Simulation summary

We ran DFT (r2SCAN) on Bi diffusing by the vacancy mechanism in titanium monosilicide (Pnma) (substituting for Si, with an Si vacancy partner, cell setting b < c < a) and found that its Bader charge of Bi in the lowest-energy configuration is -1.11 e, its magnetic moment of the bismuth atom in the minimum-energy configuration is 0.02 Bohr magnetons, its ground-state relaxation volume is 9.1 Å3, its closest Bi-Ti contact in the lowest-energy structure is 2.65 angstrom and its closest Bi-Si contact in the lowest-energy structure is 2.65 angstrom.